{"compound": "electron-attachment-induced fragmentation of vapor-phase GaCl(OH)2 into Ga(OH)2⁻ and neutral Cl", "method": "B2GP-PLYP-D3(BJ)//ωB97X-D3(BJ)", "remark": "not checked against measurements", "thermochemical onset at 0 K [eV]": 2.24}
{"compound": "polar orthorhombic (Pca21) Hf0.5Zr0.5O2 with Ce on 25% of the cation sites", "system": "stress-free, one quasi-random Hf12Zr12Ce8O64 cell, uniform polarization reversal with oxygen crossing the cation planes, through Pbcm", "method": "r2SCAN meta-GGA", "remark": "the same calculation in r2SCAN+rVV10 missed its lab check; real films switch at far lower fields", "ideal coercive field from the steepest point of the switching energy profile, forward [MV/cm]": 13.7, "intrinsic Ec from the steepest slope of the path (backward) [MV/cm]": 14.0}
{"compound": "amorphous InGaZnO4 (cooled at 270 K/ps)", "system": "Ga atom (bonded to 4 O; 2.62 Å from the defect) at interstitial H (charge +1; as a hydroxyl; nearest metals Zn at 2.3 Å, In at 2.6 Å, Ga at 2.6 Å, Zn at 2.7 Å and In at 3.0 Å)", "method": "HSE06 on r²SCAN geometries", "remark": "such values missed their lab check; a learned potential made the glass", "gallium-71 quadrupolar coupling C_Q [MHz]": 20.2}
{"compound": "clean Mo(110) surface", "system": "reaction OctPO3H2 → C8H18O3P* + H* (by O-H scission; OctPO3H2 = octylphosphonic acid), surface cell area 1.54 nm²", "method": "r²SCAN+rVV10", "remark": "not checked against measurements", "reaction energy to the adsorbed products relative to the separated reactants (annealed surface) [eV]": -4.24}
{"compound": "dissociation of adsorbed RuH(PF3)2 into adsorbed RuH(PF3) and PF3 on the Al-terminated RuAl(100) surface", "method": "r²SCAN+rVV10//rev-vdW-DF2", "remark": "this method puts whole depositions too far uphill; an adsorbate has partly split", "energy of reaction with all species adsorbed separately [eV]": 0.86}
{"compound": "gaseous S(OH)(OEt)", "system": "name: ethoxo(hydroxo)sulfur", "method": "ωB97X-D3(BJ)", "shortest distance from the central sulfur atom to a ligand oxygen atom [Å]": 1.623, "longest S–O distance from the central atom to a ligand [Å]": 1.643, "∠O–S–O [degrees]": 103}
{"compound": "non-crystalline Ga-Zn oxide of metal composition Ga:Zn = 1:5", "system": "O atom (bonded to 1 Ga and 3 Zn; 3.60 Å from the defect) at interstitial H (charge -1; as a hydroxyl; nearest metals Zn at 2.5 Å, Zn at 2.5 Å, Zn at 2.6 Å, Zn at 2.6 Å and Zn at 3.1 Å)", "method": "r2SCAN meta-GGA", "remark": "not checked against measurements; a learned potential made the glass; metals trap two of the electrons, and in HSE06 such forms are almost never as stable as charge +1; includes a lasting rearrangement of the glass; without the cell's charged background, about 0.2 eV higher per unit of positive charge; with the core hole its sign may differ", "O 1s binding energy shift in the initial-state approximation, relative to the O mean in the pristine film [eV]": 0.66, "O 1s BE shift (initial state only, same atom, defective minus pristine) [eV]": 0.26}
{"compound": "Ru2Si", "space_group": "Pnma, orthorhombic", "system": "single-crystalline, (110) top surface, I ∥ [1-10], specularity parameter p = 0 at all surfaces", "method": "r²SCAN + a Boltzmann size-effect model", "remark": "not checked against measurements; its bulk resistivity comes from a calculation that missed its lab check", "ρ_film (5 nm, 295 K) [μΩ-cm]": 59.4, "ρ_film (10 nm, 295 K) [μΩ-cm]": 52.7, "ρ_film (20 nm, 295 K) [μΩ-cm]": 49.1}
{"compound": "gaseous Si(OMe)3(O2CH)", "system": "name: (formato)trimethoxysilane", "method": "ωB97X-D3(BJ)", "shortest distance from the central silicon atom to a ligand oxygen atom [Å]": 1.611, "longest Si–O distance from the central atom to a ligand [Å]": 2.943, "smallest O–Si–O valence angle [degrees]": 50, "∠(O–Si–O)_max [degrees]": 150}
{"compound": "the gas-phase ion-pair formation e⁻ + SiHMe3 → SiMe3⁺ + H⁻ + e⁻", "method": "B2GP-PLYP-D3(BJ)//ωB97X-D3(BJ)", "remark": "not checked against measurements", "thermochemical onset at 0 K [eV]": 9.57}
{"compound": "gas-phase reaction SeH(NMe2) → Se + HNMe2", "method": "ωB97M(2)//PBE0-D3(BJ)", "remark": "not checked against measurements; the products need a change of spin", "HTS − H_reactants at 298 K, single step [kJ/mol]": 139.0}
{"compound": "zirconium disilicide", "space_group": "Cmcm, orthorhombic", "system": "silicon-site vacancy", "method": "RPBE", "remark": "the same calculation in r2SCAN missed its lab check on diffusion in compounds", "c-axis diffusion activation energy Q, E_f + Em, stoichiometric composition at 300 °C [eV]": 1.35}
{"compound": "Mo(N(CH3)2)(NH) adsorbed on Mo/N-terminated β-Mo2N(001)", "method": "r²SCAN+rVV10//rev-vdW-DF2", "remark": "the same calculation in rev-vdW-DF2 missed its lab check", "ΔEf [Mo(s), CH4(g), NH3(g), H2(g) reference] [eV]": 0.92}
{"compound": "aqueous cleavage of the Hf-O bond of Hf(OH)3-OTi(OH)3 (a cluster model of doped or mixed HfO2) by H3PO4", "system": "with 3 extra explicit water molecules and 1 M etchant, route where the new group first attaches to the metal", "method": "ωB97M-V/SMD//B3LYP-D4", "remark": "this method missed its lab check; includes the metal's uptake of water; the metal may hold too few waters; forms with a further bridge, which can be much lower, were left out", "relative Gibbs energy of the post-reaction complex (25 °C, separated reactants as zero) [kJ/mol]": -72.5}
{"compound": "amorphous In-Ga oxide (In:Ga = 1:1)", "system": "O atom (bonded to 2 In and 1 Ga at 1.84 to 2.19 Å), defect-free, quenched sample 3", "method": "r2SCAN meta-GGA", "remark": "such values missed their lab check; a learned potential made the glass; the sign means little, as η is near 1", "electric quadrupole coupling constant C_Q of the O-17 nucleus [MHz]": 5.09, "EFG asymmetry parameter η": 0.94}
{"compound": "reaction Al(Cp)* → Al* + (Cp)* on Al-terminated θ-CuAl2(001) precovered with 10.9 Al per nm²", "system": "supercell area of 1.46 nm²", "method": "RPBE//rev-vdW-DF2", "transition-state energy referenced to the vapour-phase reactant [eV]": -0.30}
{"compound": "aqueous cleavage of the Si-H bond of Si(OSiH3)3-H (a cluster model of silicon's native oxide) by water (helped by H3PO4)", "system": "extra explicit waters: 3, etchant: 1 M, mechanism: associative", "method": "PBE0-D3(BJ)/SMD//B3LYP-D4", "remark": "this method missed its lab check; in ωB97M-V/SMD it lies below a neighboring minimum, so is no barrier from that side", "Gibbs free energy of the first transition state (Si-O bond formation) relative to the separated reactants at 25 °C [kJ/mol]": 73.8}
{"compound": "the gas-phase ion-pair formation e⁻ + Sn(tBu)(NMe2)3 → Sn(NMe2)3⁻ + tBu⁺ + e⁻", "method": "r²SCAN-D4//ωB97X-D3(BJ)", "remark": "not checked against measurements", "thermochemical onset at 0 K [eV]": 6.38}
{"compound": "H-terminated Si(100)-(2×1) (one H per dimer atom)", "system": "etch step F2(g) → F (on a further Si and a further Si) + F (on a further Si), with the surface's Si-Si and Si-Si parted (the first reaction of F2 near the Si-O back bond of (*O)(*Si)(*SiH)SiH; O inserted in one of its back bonds), cell area 1.18 nm²", "method": "r²SCAN+rVV10", "remark": "its k-points omit Γ, so the gap may be too wide", "position of the slab's highest filled level prior to reaction, with the vacuum level set to zero [eV]": -5.34, "energy of the lowest unoccupied state of the initial slab, referenced to vacuum [eV]": -3.49}
{"compound": "single Pd atom on unsupported pristine trigonal-prismatic (1H) monolayer WSe2 at 4% equibiaxial tensile strain", "method": "RPBE on r²SCAN+rVV10 geometries", "remark": "not checked against measurements", "barrier to cross the sheet from its landing position [eV]": 2.59}
{"compound": "gaseous La(iPrCp)", "system": "name: (isopropylcyclopentadienyl)lanthanum", "method": "PBE0-D3(BJ)//ωB97X-D3(BJ)", "remark": "not checked against measurements; a ground state's spin is unsure", "IE_ad (rearranged cation structure) [eV]": 4.55, "vertical electron affinity (VEA) [eV]": 0.58, "AEA [eV]": 0.60}
{"compound": "α-cristobalite SiO2(101) with 2.4 OSiMe3 and 2.4 OH per nm²", "system": "C atom (in C5H2F6O2; bonded to H and 2 C) of reacted hexafluoroacetylacetone (enol) (turned into C6H5F6O2 (with CH3 from the slab, on Si)), coverage 0.61 per nm²", "method": "r²SCAN+rVV10", "remark": "one of several forms of this termination; other products may be lower", "carbon–hydrogen bond length [Å]": 1.08, "shortest C–C bond [Å]": 1.34, "upper end of the C–C bond-length range [Å]": 1.51, "height above the topmost non-hydrogen atom of the adsorbate-free surface [Å]": 0.8}
{"compound": "supported W_6 cluster on bare β-phase Si3N4(0001)", "system": "lowest-lying isomer found, unreacted with the support", "method": "DFT (PBEsol)", "remark": "the same calculation in r2SCAN+rVV10 missed its lab check; an atom lies within the surface; rests on an intact structure that is metastable against reacting with the surface; the surface is metastable, as it has a lower form", "E_(N−1) + E1 − EN (adsorbed clusters and isolated adatom) [eV]": -0.07}
{"compound": "reaction Si(O)H(g) → SiO(g) + H(g)", "method": "ωB97M-V//ωB97X-D3(BJ)", "remark": "not checked against measurements", "0 K bond dissociation energy [eV]": 0.82}